Calculations on K2ScF5 [P4/mmm] with PET-MAD-S 1.6 (machine-learned potential) yield a Voigt–Reuss–Hill shear modulus of 8.42 GPa, a modulus of elasticity (Hill average) of 22.78 GPa, an elastic stiffness constant C11 of 41.52 GPa, an elastic stiffness constant C12 of 5.30 GPa, an elastic stiffness constant C13 of 9.13 GPa and an elastic stiffness constant C33 of 133.3 GPa.
With AM05, we obtain for Ba5SrSSe3Te2 [Cm] (remark: doubtful: it includes the strain energy of another functional's geometry) an alloy formation enthalpy from the C2/m parent compounds Ba6SSe3Te2 and Sr6SSe3Te2 of 2.569 meV/atom.
Calculations on Ba4Hf3O10 [I4/mmm] (+2.25% [100]/[001] shear strain) with r2SCAN+D3(BJ)-ATM+SOC yield an E(ε) − E(0) of 1.551 meV/atom and a shear component of the stress tensor of 1.437 GPa.
With HISS, we obtain for ScAuCo4 [F-43m] a calculated VBM–CBM gap of 0.00 eV.
With vdW-DF3-opt1, we obtain for ZnTiIrGa [F-43m] an atomic volume of 14.2 Å3/atom.
Calculations on YZnGa [P63mc] with DFT-LDA yield an atomic volume of 18.7 Å3/atom.
With DFT (r2SCAN), we obtain for GaN [P4_2/mnm] a bulk modulus of 185 GPa. As measured, GaN (hexagonal, P63mc) has a bulk modulus of 188 GPa.
Calculations on PdAl [Pmmn] with PET-OMat-S (machine-learned potential) yield a lowest zone-center optical phonon frequency (negative if imaginary) of 75.90 cm-1.
With RPA@r2SCAN, we obtain for KLi2F3 [Immm] (remark: doubtful: it includes the strain energy of another functional's geometry) a ΔEf of -3.07 eV per atom.
Calculations on Ag7AuSn2Sb2 [Fmm2] with PET-MAD-S 1.6 (machine-learned potential) yield a transverse elastic wave velocity in the polycrystal of 1.187 km s⁻¹ and a Debye temperature derived from elastic moduli of 145.6 K.
Calculations on Rb5TlC2O6F2 [Pm] with DFT (r2SCAN) yield an atomic volume of 18.6 Å3/atom.
With PET-OMAD-S+D3(BJ) (machine-learned potential), we obtain for LiNbO3-type ZnTiO3 an atomic volume of 10.0 Å3/atom.
Calculations on Zr5AlC2 [P-6m2] with HSE12s yield a calculated VBM–CBM gap of 0.00 eV.
Calculations on MgPtZn [Amm2] with BLYP yield a DOS near EF (about ±0.2 eV) of 0.347 states/eV per atom.
With DFT (r2SCAN), we obtain for InGa2AlP4 [P-42m] a lowest zone-center optical phonon frequency (negative if imaginary) of 86.42 cm-1, a κl,avg (300 K) of 44.92 W/mK, a lattice thermal conductivity perpendicular to the c axis at 300 K of 43.81 W/mK, a c-axis lattice thermal conductivity at 300 K of 47.16 W/mK and a Tr(κL)/3 at 300 K with zero isotopic mass variance of 45.82 W/mK.
With hybrid DFT (HSE06), we obtain for HfTi4Mn [C2/m] ((001) in-plane biaxial strain of -3.6%) a DOS near EF (about ±0.2 eV) of 0.455 states/eV per atom, an E(ε) − E(0) of 42.75 meV/atom and a direction-averaged in-plane stress σip (positive for tension) of -11.77 GPa.
With r2SCAN+rVV10, we obtain for GeNb3C3Sn [Pmm2] (+1% biaxial strain in the (001) plane) an atomic volume of 16.9 Å3/atom.
Calculations on Ca3BBiO3 [P63/mmc] (on the lattice of Ca3BSbO3) with DFT (PBEsol) yield a static dielectric constant of 13.9.
Calculations on CuAlSTe [Cc] (+3% biaxial (001) strain at constant perpendicular cell length) with CAM-B3LYP+SOC yield a calculated VBM–CBM gap of 4.82 eV.
Calculations on ScAlN2 [P3m1] ((11-20) in-plane biaxial strain of +2%) with DFT (PBEsol) yield an E(ε) − E(0) of 7.188 meV/atom and a direction-averaged in-plane stress σip (positive for tension) of 4.939 GPa.
Calculations on AgSbO2 [Pnma] with DFT (r2SCAN) yield a reciprocal of the direction-averaged inverse hole effective mass of 1.052 m_0, a Voigt–Reuss–Hill shear modulus of 11.82 GPa, a modulus of elasticity (Hill average) of 29.39 GPa, a Hill-averaged Poisson ratio of 0.243 and a polycrystalline longitudinal sound velocity of 2.326 km s⁻¹.
Calculations on RbInF2Cl2 [P4/mmm] with PBEsol+D3(BJ) yield a median energy of optical transitions of 9.903 eV.
Calculations on ReO3-type CaZrF6 ((001) in-plane biaxial strain of +1.6%) with AM05 yield an atomic volume of 19.7 Å3/atom.
With TPSS, we obtain for TiRuIrPt [Pmmm] a ΔEf of -0.64 eV per atom.